LDA run on tetragonal Al3NiRhRu (P4mm) finished: electronic density of states near the Fermi level (within about 0.2 eV) = 0.258 states/eV per atom
LDA run on rhombohedral TaNbC2 (R-3m), on the lattice of ZrTaC2 finished: electronic density of states near the Fermi level (within about 0.2 eV) = 0.361 states/eV per atom, avg. Fermi velocity v_F = 7.068 10⁵ m/s
vdW-DF run on WRuN (P4/nmm) finished: electronic density of states near the Fermi level (within about 0.2 eV) = 0.714 states/eV per atom
PBEsol run on tetragonal HfTiC2 (I4_1/amd) finished: electronic density of states near the Fermi level (within about 0.2 eV) = 0.146 states/eV per atom, isotropic shear modulus μ (Hill approximation) = 182.4 GPa, Young's modulus E in the Hill approximation = 441.2 GPa, elastic stiffness c11 = 531.6 GPa, elastic stiffness c12 = 109.2 GPa, elastic stiffness c13 = 114.9 GPa
r2SCAN run on trigonal NbZrSi (P3m1) finished: electronic density of states near the Fermi level (within about 0.2 eV) = 0.593 states/eV per atom, avg. Fermi velocity v_F = 4.702 10⁵ m/s, isotropic shear modulus μ (Hill approximation) = 41.97 GPa, Young's modulus E in the Hill approximation = 113.0 GPa, elastic stiffness c11 = 182.3 GPa, elastic stiffness c12 = 76.87 GPa
LAK run on rhombohedral WSiC2 (R3m) finished: electronic density of states near the Fermi level (within about 0.2 eV) = 0.376 states/eV per atom, avg. Fermi velocity v_F = 3.526 10⁵ m/s
WC run on cubic Ga2Au (Fm-3m) finished: electronic density of states near the Fermi level (within about 0.2 eV) = 0.311 states/eV per atom, avg. Fermi velocity v_F = 11.25 10⁵ m/s
PBEsol run on tetragonal TaW2 (I4/mmm), on the lattice of W2Mo finished: electronic density of states near the Fermi level (within about 0.2 eV) = 0.351 states/eV per atom, avg. Fermi velocity v_F = 8.970 10⁵ m/s, Drude ħω_p (rms average over x, y and z) = 7.353 eV, Drude ħω_p (ab-plane component) = 7.517 eV, intraband plasma frequency ω_p (E ∥ c) = 7.015 eV, ρ_0λ averaged over transport directions = 9.106 10⁻¹⁶ Ω m²